First-principles data

[ωB97M-V//PBE0-D3(BJ)] gas-phase reaction SeH(SiMe3) → Se + SiHMe3 (remark: not checked against measurements): reaction enthalpy ΔHr at T = 298 K = 258.8 kJ mol⁻¹, ΔGr at 298 K and 1 bar = 226 kJ mol⁻¹, ΔGr at 500 K and 1 bar = 204 kJ mol⁻¹, ΔGr at 700 K and 1 bar = 182 kJ mol⁻¹
[r2SCAN] monoclinic HfO2 (space group P21/c), interstitial H next to interstitial N, charge 0, C1 symmetry, local vibrational mode: the highest of 4, mainly a stretch of N-H: Δω_harm (H→D at the defect) = -915.7 cm^-1, harmonic isotopic frequency ratio ω_H/ωD (D substituted for the H atom of the defect) = 1.369, harmonic wavenumber shift Δν for ¹⁵N-for-¹⁴N substitution at the defect's nitrogen atom = -7.3 cm^-1
[r2SCAN] diamond cubic silicon (space group #227), complex formed by a substitutional Sn impurity and a substitutional Se impurity, charge state 0 (remark: such values missed their lab check; one k-point can split like atoms by about 0.3 eV; the frozen core may make Si's shifts 10 to 20% too large): initial-state ΔEB(Si 2p) w.r.t. perfect crystal (avg. of 3 atoms at r = 3.2 Å from defect center, lower-valued of 2 site types at this r) = 0.10 eV, mean Si 2p BE shift vs. defect-free bulk in the initial-state approximation (3 atoms 3.2 Å from the defect centre, higher-valued of 2 groups at this distance) = 0.44 eV, ΔEB(Si 2p) relative to the perfect crystal (initial state, mean of 2 atoms 4.0 Å from the defect centre) = 0.09 eV, ΔEB(Si 2p) relative to the perfect crystal (initial state, mean of 6 atoms 4.9 Å from the defect centre) = 0.09 eV
[RPBE + a wind-force scattering model] Ni2Si (dinickel silicide) (space group #62), jump of one host Si atom into a neighboring Si vacancy, 3.2 Å hop along (0.42, -0.5, -0.23) in fractional coordinates (remark: the same calculation in r2SCAN missed its lab check; its sign is often wrong in transition metals): wind effective valence times resistivity, K, with the current parallel to the atomic jump (negative sign for a wind force along the electron flow) = 45 uOhm cm
[r2SCAN+rVV10] Au_3 on clean TiN(100), most favorable lying-down configuration: closest Au···Au contact within the cluster = 2.63 angstrom, d_min(Ti_surf) = 2.61 angstrom, Σq_Bader over the cluster atoms = -1.12 e, net Hirshfeld spin moment of the cluster = 0.5 μB, adhesion energy relative to the free cluster frozen in its supported geometry (positive = bound) = 5.08 eV
[r2SCAN+rVV10] CF on clean Ge(100)-p(2×2) with buckled dimers, adsorbed as the whole molecule, 0.78 per square nanometre (remark: at best metastable, as a reacted form is lower in r2SCAN+rVV10): distortion energy of the surface on adsorption = 1.36 eV, distortion energy of the adsorbate, E_dist,ads = 0.12 eV, interaction energy of the deformed adsorbate and surface = -4.13 eV, non-local van der Waals contribution to the adsorption energy = -0.15 eV, change in vibrational zero-point energy (ZPE) due to adsorption = 0.08 eV, top harmonic vibrational wavenumber of the adsorbate = 1024 cm^-1
[rev-vdW-DF2] solid Al(OtBu)3(C2H7N) (C2H7N has SMILES CNC), P21/c molecular crystal, 4 f.u. per primitive unit cell, hypothetical packing using the Ga analogue as template, disorder reduced to one ordered configuration (remark: this method missed its lab check on differences between like compounds; this functional's sublimation energies depend on the pseudopotentials): sublimation energy excluding zero-point and thermal contributions = 120.2 kJ mol⁻¹, heat of sublimation at 298 K (approximated as static energy − 2RT) = 115.2 kJ mol⁻¹, E_coh (relative to isolated molecules at the in-crystal geometry) = 142.3 kJ mol⁻¹, molecular relaxation energy (gas-phase minimum minus isolated molecule at its crystal geometry) = -22.1 kJ mol⁻¹
[rev-vdW-DF2] SiCl3OC(CH3)(CHC(CH3)(O))/PtSi(011) (Si-terminated, cell axes b < a < c) (remark: a lower, chelated state may have been missed): shortest O–Si bond length between adsorbate and surface = 1.67 angstrom, shortest C–Si bond length between adsorbate and surface = 1.96 angstrom, longest intra-adsorbate C-C bond length = 1.52 angstrom, longest carbon-oxygen bond length in the adsorbate = 1.45 angstrom, adsorbate O–Si bond length = 1.62 angstrom, longest silicon-chlorine bond length in the adsorbate = 2.05 angstrom
[r2SCAN+rVV10] a-SiO2 with 4.1 surface OH sites per nm², band of the umbrella of CH3 bonded to Si (2 modes per cell) at the reacting site after the step O-H* + SiMe3Cl → O-SiMe2Cl* + CH4, in-plane cell area of 1.5 nm² (remark: not checked against measurements; one small patch, and a learned potential made the glass; the product may have lower forms): IIR per cell (E ⊥ surface) = 24 km/mol
[PBEsol] polar orthorhombic (Pca21) Hf0.5Zr0.5O2, (001) film at 0% biaxial strain, one quasi-random Hf16Zr16O64 cell, uniform polarization reversal through the tetragonal structure (remark: not checked against measurements): activation barrier for ferroelectric switching = 61.8 meV per formula unit, half the switched polarization along c = 54.5 μC cm⁻²
[RPBE//rev-vdW-DF2] atomic C adsorbate on the CoSi2(111) surface with Si termination (remark: the same calculation in rev-vdW-DF2 missed its lab check; the surface itself rearranges): E_f (vs. CH4(g), H2(g)) = 3.20 eV
[PBEsol + Boltzmann transport with a constant mean free path] ZrSb (space group P213), r2SCAN structure (remark: not checked against measurements): three-axis average of the transverse orbital MR at a field-mean free path product of 100 T nm = 0.70 %, three-axis average of the transverse orbital MR at a field-mean free path product of 1000 T nm = 24 %, orbital Δρ∥/ρ0 averaged over three axes at Bℓ = 100 T·nm = 0.14 %, orbital Δρ∥/ρ0 averaged over three axes at Bℓ = 1000 T·nm = 3.1 %
[rev-vdW-DF2 on r2SCAN+rVV10 geometries] hydrogenated amorphous carbon (a-C:H, 36 at.% H, C96H54 cell), one CH4 molecule, energetically preferred site in one glass model, centered 2.63 Å from the nearest atom of the unperturbed network, closest approach H–H at 2.10 Å (remark: not checked against measurements; the glass is a bond-switching model): gas insertion energy E_ins (w.r.t. the free gas, negative for binding) = -0.27 eV
[HISS] O vacancy near the amorphous HfO2/amorphous InGa3Zn2O8 interface, 0.2 Å into the amorphous HfO2 from interface 1, total charge 0, reaction: the O vacancy + H2 → 2 H on its cations (remark: one path at one site in one model; may include a change elsewhere in the stack; the products have a lower arrangement; not checked against measurements): ΔEFS vs. neutral site + H2(g) = 0.32 eV
[rev-vdW-DF2] Cl substituting for N in free-standing single-layer h-BN (remark: such values missed their lab check): (+/2+) level relative to the valence band maximum = -0.89 eV, (+2/+1) charge transition level relative to the vacuum level = -6.86 eV, (0/+) level relative to the valence band maximum = -0.55 eV, (+1/0) charge transition level relative to the vacuum level = -6.52 eV, (-/0) level relative to the valence band maximum = 4.45 eV, (0/-1) charge transition level relative to the vacuum level = -1.52 eV
[r2SCAN] Pt (platinum) (space group #225), cleavage on the (100) plane, bulk interplanar distance at the cut d = 1.97 Å (remark: a lower, probably false magnetic state was set aside): normal traction Tn at rigid opening δ = 0.15 Å = 16.7 GPa, normal traction Tn at rigid opening δ = 0.3 Å = 25.8 GPa, normal traction Tn at rigid opening δ = 0.45 Å = 29.5 GPa, normal traction Tn at rigid opening δ = 0.54 Å = 30.0 GPa, normal traction Tn at rigid opening δ = 0.6 Å = 29.8 GPa, normal traction Tn at rigid opening δ = 0.8 Å = 27.3 GPa
[DD-r2SCAN] wurtzite gallium(III) nitride, complex formed by the F interstitial and Mg incorporated on the Ga sublattice, ground-state structure at each charge state q (remark: not checked against measurements): algebraically smallest eigenvalue of Pij, the elastic dipole tensor, in the -1 charge state with EF at the valence-band edge (positive if the crystal expands) = 12.4 eV, intermediate principal double-force moment of the defect (elastic dipole, positive = expansive), charge -1, Fermi level at the top of the valence band = 14.9 eV, P1 in the -1 charge state for EF = Ev (elastic dipole principal values ordered P1 ≥ P2 ≥ P3, positive for dilatation of the crystal) = 20.1 eV
[B3LYP-D4/C-PCM] the first intermediate in the aqueous cleavage of the Si-N bond of Si(NH2)F2-NH2 (a cluster model of silicon nitride) by OH⁻, 3 further explicit waters, etchant at 1 mol/L, associative path; at this point: adduct: r(Si–N_leaving) = 1.757 angstrom, new Si–O bond length = 1.689 angstrom, new bond–leaving group bond angle = 119 deg
[PBE0-D3(BJ)] gaseous BiCl2(NEtMe): permanent electric dipole moment = 4.02 D, ε_HOMO = -6.75 eV, calculated HOMO/LUMO gap, ΔEH-L = 5.07 eV, zero-point vibrational energy = 294.2 kJ mol⁻¹, S° at T = 298 K = 444 J/(mol K), strongest IR band position (harmonic) = 2989 cm^-1
[CCSD(T)//ωB97X-D3(BJ)] appearance of Cl⁺ from gaseous NiCl2 under electron impact (co-products: NiCl + 2 e⁻) (remark: not checked against measurements): thermochemical reaction threshold ΔE(0 K) = 16.82 eV
[r2SCAN] indium zinc oxide (amorphous, 1 In per 1 Zn), O atom (bonded to 2 In and 1 Zn; to 2 In and 2 Zn without the defect; 2.67 Å from the defect) at an O vacancy holding one H (charge +1; as H on metal; the missing O was bonded to 1 In and 3 Zn; nearest metals Zn at 1.9 Å, In at 1.9 Å, Zn at 2.1 Å, Zn at 2.6 Å and Zn at 3.3 Å) (remark: such values missed their lab check; a learned potential made the glass): ¹⁷O quadrupole coupling constant (C_Q) = 4.12 MHz, EFG tensor asymmetry = 0.34
[LAK + Boltzmann transport with a constant mean free path] intermetallic Ca3Ag8 (space group #229), cell and coordinates from the r²SCAN meta-GGA (remark: the same calculation in r2SCAN missed its lab check): ordinary low-field Hall coefficient RH at 295 K (negative for electrons) = -4.49 ×10⁻¹⁰ m³/C
[HSE06 on r2SCAN geometries] amorphous Ga2O3, H atom (neighbours Ga at 1.54 Å (which has 4 O); nearest O at 2.45 and 2.71 Å) at an O vacancy holding one H (charge -1; as H on metal; the missing O was bonded to 3 Ga; nearest metals Ga at 1.7 Å, Ga at 1.9 Å, Ga at 2.3 Å, Ga at 3.4 Å and Ga at 3.6 Å) (remark: such values missed their lab check, which had only other elements; a learned potential made the glass; metals trap two of the electrons, and in HSE06 such forms are almost never as stable as charge +1): ²H QCC (C_Q) = 0.076 MHz, EFG tensor asymmetry = 0.12
[binary-encounter-Bethe (BEB) theory on Hartree-Fock orbitals with an ωB97M-V threshold] gaseous Nb(O)Me2, name: dimethyloxoniobium (remark: not checked against measurements; Hartree-Fock's electronic state may differ from DFT's): σ_ion (total, electron impact, 50 eV) = 11.3 Å², σ_ion (total, electron impact, 70 eV) = 12.0 Å², σ_ion (total, electron impact, 100 eV) = 11.8 Å², σ_ion (total, electron impact, 200 eV) = 9.45 Å², σ_ion (total, electron impact, 500 eV) = 5.61 Å², σ_ion (total, electron impact, 1000 eV) = 3.42 Å²